Calculated properties

Calculations on a (100)-oriented NpAs surface (space group Fm-3m) with RPBE yield a H adsorption energy (RPBE) of 0.85 eV, a CO adsorption energy (RPBE) of -0.85 eV and an energy of adsorption of H minus that of CO using the Hammer–Hansen–Nørskov revised PBE (RPBE) functional of 1.70 eV.
With RPBE, we obtain for a (121)-oriented Tb3Cu4Si4 surface (space group Immm) a H adsorption energy (RPBE) of -0.34 eV, a CH3 adsorption energy (RPBE) of 0.45 eV and an energy of adsorption of H minus that of CH3 using the Hammer–Hansen–Nørskov revised PBE (RPBE) functional of -0.79 eV.
Calculations on the (100) surface of MgIrGa (space group Pnma) with RPBE yield a H adsorption energy (RPBE) of -0.49 eV, an OH adsorption energy (RPBE) of -0.92 eV and an energy of adsorption of H minus that of OH using the Hammer–Hansen–Nørskov revised PBE (RPBE) functional of 0.43 eV.
With RPBE, we obtain for a (0001)-oriented FeRuIrP2 surface (space group P3m1) a H adsorption energy (RPBE) of -0.31 eV, a S adsorption energy (RPBE) of -0.93 eV and a RPBE adsorption energy of H relative to that of S of 0.62 eV.
Calculations on a (10-10)-oriented Tm3Ni2In4 surface (space group P-6) with RPBE yield a H adsorption energy (RPBE) of -0.58 eV.
With RPBE, we obtain for a (105)-oriented DyIrGe2 surface (space group Immm) a H adsorption energy (RPBE) of -0.26 eV, a CH3 adsorption energy (RPBE) of 0.58 eV and an energy of adsorption of H minus that of CH3 using the Hammer–Hansen–Nørskov revised PBE (RPBE) functional of -0.83 eV.
With RPBE, we obtain for the (01-15) surface of Hf3NbC2N2 (space group R-3m) a H adsorption energy (RPBE) of -1.00 eV, a N adsorption energy (RPBE) of -0.80 eV and a RPBE adsorption energy of H relative to that of N of -0.20 eV.
With RPBE, we obtain for a (103)-oriented ThPd2Si2 surface (space group I4/mmm) a H adsorption energy (RPBE) of -0.26 eV, a CO adsorption energy (RPBE) of -1.04 eV and an energy of adsorption of H minus that of CO using the Hammer–Hansen–Nørskov revised PBE (RPBE) functional of 0.77 eV.
Calculations on the (0001) surface of CoNi2Cu2 (space group R-3m) with RPBE yield a H adsorption energy (RPBE) of -0.08 eV, a CO adsorption energy (RPBE) of -0.50 eV and an energy of adsorption of H minus that of CO using the Hammer–Hansen–Nørskov revised PBE (RPBE) functional of 0.42 eV.
Calculations on the (10-10) face of breithauptite (NiSb) with RPBE yield a H adsorption energy (RPBE) of -0.09 eV, a CH3 adsorption energy (RPBE) of 1.12 eV and an energy of adsorption of H minus that of CH3 using the Hammer–Hansen–Nørskov revised PBE (RPBE) functional of -1.21 eV.
Calculations on the (001) surface of Mg2Ir2Al (space group I4/mmm) with RPBE yield a H adsorption energy (RPBE) of 0.02 eV, a CH3 adsorption energy (RPBE) of 1.00 eV and an energy of adsorption of H minus that of CH3 using the Hammer–Hansen–Nørskov revised PBE (RPBE) functional of -0.98 eV.
With RPBE, we obtain for a (001)-oriented TmNi2In surface (space group Pmma) a H adsorption energy (RPBE) of -0.20 eV, a N adsorption energy (RPBE) of -0.10 eV and a RPBE adsorption energy of H relative to that of N of -0.10 eV.